Simulation summary

r2SCAN run on Ga3InAsSb2P (Pm, monoclinic) (remark: doubtful) finished: mh* (harmonic average over directions) = 0.072 m_e
r2SCAN run on Sr2CaSnTe4 (P2/m) finished: mh* (harmonic average over directions) = 0.793 m_e
PBEsol run on CuGa3P2S2 (P-4m2, tetragonal) finished: mh* (harmonic average over directions) = 0.317 m_e, shear modulus (VRH average) = 43.86 GPa, VRH Young's modulus = 112.5 GPa, elastic constant C11 = 157.4 GPa, elastic constant C12 = 36.03 GPa
r2SCAN run on Sr2CaB2O6 (C2/m, monoclinic) (remark: doubtful) finished: mh* (harmonic average over directions) = 1.670 m_e
SCAN run on BaMgSe2 (P63/mmc) finished: mh* (harmonic average over directions) = 0.390 m_e
WC run on MgAg2SiSe4 (I-4, tetragonal) finished: mh* (harmonic average over directions) = 0.992 m_e
SCAN+rVV10 run on InAl3AsPSb2 (Cm) finished: mh* (harmonic average over directions) = 0.230 m_e, E_mix (ref. InAl3As2Sb2 and InAl3P2Sb2, both Cm) = 5.172 meV/atom
PBEsol run on LaLuNSeF (C2/m) (remark: doubtful) finished: mh* (harmonic average over directions) = 2.034 m_e
r2SCAN-L run on Cs2H4AsP (Imm2, orthorhombic) finished: mh* (harmonic average over directions) = 0.675 m_e
LDA run on GaB4P4Sb (I-4, tetragonal) finished: mh* (harmonic average over directions) = 0.352 m_e
PBEsol run on K3AuS2 (R-3c, rhombohedral) (remark: doubtful) finished: mh* (harmonic average over directions) = 3.072 m_e
TASK run on Sr2GaO3H (I4mm, tetragonal) finished: mh* (harmonic average over directions) = 1.313 m_e
PBEsol run on Cs2SiCl6 (Fm-3m, cubic) (remark: doubtful) finished: mh* (harmonic average over directions) = 2.075 m_e
vdW-DF2 run on Cs2K2Na3LiTe4 (Fmm2) (remark: doubtful) finished: mh* (harmonic average over directions) = 1.010 m_e
PBEsol run on MgCdZn2Te3S (Cm, monoclinic) finished: mh* (harmonic average over directions) = 0.245 m_e, shear modulus (VRH average) = 18.28 GPa, VRH Young's modulus = 48.65 GPa, largest normal-mode wavenumber at the simulation cell's Brillouin-zone center = 315.3 1/cm, E_mix (ref. MgCdZn2S4 and MgCdZn2Te4, both P-42m) = 32.45 meV/atom, νH = 0.330
PBEsol run on LiAg2AlF6 (Fm-3m, cubic) (remark: doubtful) finished: mh* (harmonic average over directions) = 2.523 m_e
PBEsol run on Ag3TaTe4 (P-43m) finished: mh* (harmonic average over directions) = 0.429 m_e, shear modulus (VRH average) = 11.13 GPa, VRH Young's modulus = 28.62 GPa, elastic constant C11 = 43.20 GPa, elastic constant C12 = 11.83 GPa
LDA run on Hf4Se7S (Cm) (remark: doubtful: the gap is so narrow that the bands may be inverted) finished: mh* (harmonic average over directions) = 0.275 m_e
rVV10 run on InGaSSe (Pm, monoclinic) finished: mh* (harmonic average over directions) = 0.144 m_e, shear modulus (VRH average) = 15.83 GPa, VRH Young's modulus = 40.63 GPa, νH = 0.284
rVV10 run on SnB2O3Br2 (P31m, trigonal) (remark: doubtful: the gap is so narrow that the bands may be inverted) finished: mh* (harmonic average over directions) = 0.718 m_e
LDA run on GaB2P3 (Imm2, orthorhombic) finished: mh* (harmonic average over directions) = 0.281 m_e
GLLB-SC run on TiSiC2 (P63mc, hexagonal) finished: mh* (harmonic average over directions) = 0.847 m_e
HLE16 run on Cs2SeCl4Br2 (I4/mmm, tetragonal) finished: mh* (harmonic average over directions) = 2.936 m_e
r2SCAN run on HfSiGe2O8 (Pmmm) finished: mh* (harmonic average over directions) = 1.832 m_e
mBJ run on B5N2P2As (Imm2, orthorhombic) finished: mh* (harmonic average over directions) = 0.353 m_e
MS1 run on SnSi9 (I-4, tetragonal) finished: mh* (harmonic average over directions) = 0.255 m_e
r2SCAN run on CaSnAs2 (I-42d) finished: mh* (harmonic average over directions) = 0.368 m_e
r2SCAN+D3(BJ)-ATM run on Ba2AuO2Br (R-3m, rhombohedral) (remark: doubtful) finished: mh* (harmonic average over directions) = 4.435 m_e
r2SCAN run on Ag2ZnI4 (P-42m, tetragonal) finished: mh* (harmonic average over directions) = 0.617 m_e
optB88-vdW+U run on ZnIn2S2Se2 (P1, triclinic) finished: mh* (harmonic average over directions) = 0.342 m_e
PBEsol run on K2TaSCl5 (I4mm, tetragonal) (remark: doubtful) finished: mh* (harmonic average over directions) = 1.482 m_e
rVV10 run on RbKLiP (P63mc, hexagonal) (remark: doubtful: it relaxed to a cell whose proportions differ from the given one's by over 8%) finished: mh* (harmonic average over directions) = 1.006 m_e